DFT results

iridium diphosphide [P2_1/c, no. 14]
functional: DFT-HSE06
calculated smallest direct gap: 2.12 eV
calculated band gap with SOC: 1.17 eV
calculated minimum vertical band gap in the presence of SOC: 2.10 eV
observed: optical gap = 1.1 eV (arsenopyrite, single crystal, 295 K, contains 0.24 wt% Sn and 0.006 wt% Cu, optical absorption)

Sr4Nb2O9 [P1, no. 1]
functional: DFT-HSE06
calculated smallest direct gap: 4.59 eV
calculated band gap with SOC: 4.59 eV